Calculated properties

- ZrTeS₄, Sb dopant on a S site (next to 2 Te and 1 Zr) in a sheet, 1/48 substitution: HLE17 (remark: doubtful: the cells may differ in a second way, such as a distortion that only some of them made, so their differences needn't come from the stated change) electron affinity 7.1 eV
- Cr23C6 (Fm-3m), Pb substituting for Cr (4-fold site), 1 in 23: OFR2 density of states within about 0.4 eV of the Fermi level 0.891 states/eV per atom
- K₂SCl₆ (C2/m, no. 12): mBEEF volume 27 Å³ per atom
- Sr₂Au₄Zn₃Ga (P4̄m2, no. 115), neutral Zn-on-Au antisite defect (site 1 of 3), 30-site supercell: r²SCAN mean outward shift of the defect site's first shell of neighbours -0.051 Å, largest shift of a host atom 0.178 Å
- PrNi4Cd (F-43m), Hg substituting for Cd, 1 in 4: PBEsol (remark: doubtful) substitution energy -0.1 eV
- KTlI2 (R-3m), (11-20) surface, 7.4 Å film: r²SCAN ionization energy 5.2 eV
- Au₃In₂Sb (C2/m, no. 12), neutral H at an interstitial site, 36-site supercell: r2SCAN+SOC (remark: doubtful) density of states within about 0.4 eV of the Fermi level 0.358 states/eV per atom
- Sc₆PtSe₂ (P6̄2m, no. 189), neutral vacant Sc site (11-fold site), 27-site supercell: HSE06 density of states within about 0.4 eV of the Fermi level 0.685 states/eV per atom
- TaSiC₂ (Cm, no. 8): r2SCAN+SOC density of states within about 0.2 eV of the Fermi level 0.313 states/eV per atom
- Co2Pd7Ni5 (P3m1), Ag substituting for Ni (site 5 of 5), 6.67% Ag: r2SCAN+rVV10 density of states within about 0.4 eV of the Fermi level 1.025 states/eV per atom, spin polarisation near the Fermi level -63.99 %, net spin moment of the cell 30.08 μB, largest spin moment on one atom 2.207 μB
- MgHgPb2S2Se2 (P2/m): PBEsol (remark: doubtful: the cell and its end members may not have kept one structure) energy of mixing from MgPbSSe and HgPbSSe in the P2/m structure -16.63 meV/atom
- PbCd₂SeTe₂ (010) (Cm, no. 8), film thickness 6.8 Å: PBEsol electron affinity 3.8 eV
- ZrAuZn2 (F-43m): PBEsol formation energy -0.4 eV per atom
- IrRh₄, thin (110)-oriented layer, ~8 Å thick ({210} of the parent cubic lattice): HSE06 calculated band gap 0.0 eV
- InCu₃O₂ (110) (Cmce, no. 64), film thickness 6.9 Å: HSE06 calculated smallest direct gap 1.053 eV
- Sc₅CN₄ (I4/m, no. 87), neutral vacant N site, 30-atom simulation cell, with respect to the elemental phases: PET-MAD-S 1.6 (machine-learned potential) formation energy 2.5 eV
- Sc₂AsPO₆ (R3m, no. 160): WC (remark: doubtful) electron effective mass 2.30 electron masses
- ordered AlAs₀.₂₅Sb₀.₇₅ (P3m1, no. 156), neutral Al-on-As antisite defect, 72-site supercell: B3LYP calculated widest gap near the Fermi level 0.403 eV, net spin moment of the cell 2 μB, largest spin moment on one atom 0.158 μB
- TaV₃Pt₁₂ (Fmm2, no. 42): r²SCAN formation energy -0.6 eV per atom
- ordered In₀.₈Ga₀.₂As₀.₈Sb₀.₂ (100) (Imm2, no. 44), film thickness 8.6 Å: AM05 (remark: doubtful: it includes the strain energy of another functional's geometry) surface energy 0.5 J/m²
- Rh5Sn3 (Cmmm), Ru substituting for Rh (next to 6 Rh and 6 Sn), 1 in 20: HSE06 density of states within about 0.4 eV of the Fermi level 0.359 states/eV per atom
- ordered GeS₀.₁₂₅Se₀.₃₇₅Te₀.₅ (Pm, no. 6), neutral vacant Te site (site 1 of 4), 32-atom simulation cell, with respect to the elemental phases: HSE06 (remark: doubtful: it includes the strain energy of another functional's geometry) formation energy 1.7 eV
- RhPtPd₄, thin (001)-oriented layer, ~13 Å thick, indexed on the ordered crystal's axes, outermost Pd replaced by Ag: HSE06 density of states within about 0.2 eV of the Fermi level 0.490 states/eV per atom, spin polarisation near the Fermi level -60.42 %, largest spin moment on one atom 1.679 μB
- RuRh₂Al₃ (P4/mmm, no. 123), In dopant on an Al site (8-fold site), 1/12 substitution: PET-OMat-S (machine-learned potential) substitution energy 1.9 eV